HSE06 hybrid DFT run on UCrO4 (001) surface (space group #14), thickness t = 8.0 Å (remark: doubtful: it includes the strain energy of another functional's geometry) finished: E_surf = 1.03 J/m^2
HSE06 hybrid DFT run on Cd3HgS4 (space group P-4m2), I substituting for S (next to 4 Cd), 1 in 16 (remark: doubtful: it includes the strain energy of another functional's geometry) finished: substitutional energy = 1.26 eV
r2SCAN meta-GGA run on Cu5Co2PtNi6 (space group Cm) finished: mean atomic volume = 11.3 Å3/atom
r2SCAN+rVV10 run on Fr2PtTe2 (space group Immm), neutral Pt vacancy, 35-atom cell finished: total spin moment ms of the cell = 2 μB, highest spin magnetic moment among all atomic sites = 0.238 μB
DFT (PBEsol) run on CdAl2S3Se (space group #1), neutral point defect S_{Se}, supercell of 35 atoms finished: theoretical largest eigenvalue gap in the neighborhood of the Fermi level = 2.543 eV, theoretical occupied-unoccupied gap = 2.543 eV
HSE06 hybrid DFT run on MoPt (101) surface (space group #123), thickness t = 11.3 Å finished: theoretical bandgap = 0.00 eV
evGW0@r2SCAN run on Rb2ZrBr6 (111) surface (space group #225), thickness t = 6.1 Å finished: theoretical bandgap = 6.75 eV
HSE06+D3(BJ) run on vanadium ditelluride (space group #187), point defect Sb_{Te} (site 1 of 4), Sb doping level: 12.5% finished: total spin moment ms of the cell = 5.662 μB, highest spin magnetic moment among all atomic sites = 2.036 μB